Computed values

r2SCAN+rVV10 predicts that C14H19NO (Pc) has a volume of 8 Å³ per atom. r²SCAN gives monoclinic Ru₃Sc₂Si₄ (C2/c) a resistivity times mean free path along worst axis of 61.7 ×10⁻¹⁶ Ω m². r2SCAN+rVV10 shifted to the HSE06 gap gives triclinic NpKH₂F₈ (P1̄) a refractive index at 589 nm (at 39° from a) of 1.46, a refractive index at 589 nm (at 40° from b) of 1.51 and a refractive index at 589 nm (at 43° from c) of 1.54. r²SCAN predicts that monoclinic U₂ScLi₃S₆ (C2/m) has a nearest neighbours (Li–S) of 2.59 Å, a nearest neighbours (Sc–S) of 2.63 Å and a nearest neighbours (U–S) of 2.78 Å. r²SCAN predicts that cubic MgNaRb₂F₆ (Fm3̄m) has a reflectance (450 nm) of 2 %, a reflectance (550 nm) of 1 %, a reflectance (633 nm) of 0.0 % and a reflectance (650 nm) of 0.0 %. r2SCAN+rVV10 gives antiperovskite SnNd₃N a mean Bader charge (Nd) of 1.30 e, a mean Bader charge (Sn) of -1.98 e and a mean Bader charge (N) of -1.90 e. r²SCAN gives tetragonal InNi₇Ca₂P₃ (I4̄m2) (remark: metallic, and in good metals electrons carry most of the heat) a bulk over shear modulus of 2.46, a longitudinal sound speed of 5.81 km/s, a transverse sound speed of 2.98 km/s, a mean sound speed of 3.34 km/s, a Debye temperature of 410 K and a minimum lattice thermal conductivity of 1.1 W/(m K). r²SCAN predicts that cubic Laves phase Al₂Dy has a formation energy of -0.6 eV per atom.